According to DFT-r2SCAN, interstitial Co in rutile TiO2 (P42/mnm) has a Bader charge of the Co atom in charge state +4 of 1.61 e, a Bader charge of the Co atom in charge state +3 of 1.43 e, a Bader charge of the Co atom in charge state +2 of 1.22 e and a Bader charge of the Co atom in charge state +1 of 1.06 e. At the r²SCAN+rVV10 level, a top Co atom (originally bonded to 5 Cl) carrying 1 I (the surface has 1 Cl fewer) on CoCl2(10-14) (1.49 nm² cell) shows a Bader partial charge on the cobalt atom of 1.13 e, a displacement of the Co atom away from the surface of 0.08 Å, a minimum bond length of the Co atom to the surface of 2.33 Å and a number of remaining Co–surface bonds of 4. According to DFT-r2SCAN, an interstitial Co atom (Co$_\text{i}$) in Al3 N4 Y1 (Cm) (chemically ordered alloy) has a Bader charge of the Co atom in charge state +3 of 0.89 e, a Bader charge of the Co atom in charge state +2 of 0.68 e, a Bader charge of the Co atom in charge state +1 of 0.24 e, a Bader charge of the Co atom in charge state 0 of -0.27 e and a Bader charge of the Co atom in charge state -1 of -0.77 e. At the DFT-r2SCAN level, Co on Cd's site in zinc-blende CdS (F-43m) shows a Bader charge of the Co atom in charge state +1 of 1.08 e and a Bader charge of the Co atom in charge state 0 of 0.99 e. According to DFT-r2SCAN, an interstitial Co atom (Co$_\text{i}$) in rutile tin(IV) oxide has a Bader charge of the Co atom in charge state +3 of 1.41 e and a Bader charge of the Co atom in charge state +2 of 1.26 e. According to r²SCAN+rVV10, an interstitial Co atom (Co$_\text{i}$) in wurtzite cadmium(II) selenide has a Bader charge of the Co atom in charge state +2 of 0.76 e and a Bader charge of the Co atom in charge state +1 of 0.48 e. According to r²SCAN+rVV10, the added Co atom (originally bonded to 3 Co) carrying 2 Me2amd (Me2amd = N,N'-dimethylacetamidinate) on Co(0001) (one adatom) (lateral cell area of 1.31 nm²) (remark: a state may be metastable) has a Bader partial charge on the cobalt atom of 0.56 e, a combined Bader charge of the ligands of -1.09 e, a displacement of the Co atom away from the surface of 0.09 Å, a minimum bond length of the Co atom to the surface of 2.26 Å and a number of remaining Co–surface bonds of 4. According to DFT-r2SCAN, an interstitial Co atom (Co$_\text{i}$) in zinc-blende aluminium arsenide has a Bader charge of the Co atom in charge state +1 of 0.12 e and a Bader charge of the Co atom in charge state -1 of -0.54 e.